Computed values

Cs2CdFe3F12 (C2/m); r2SCAN+U; calculated direct band gap 0.71 eV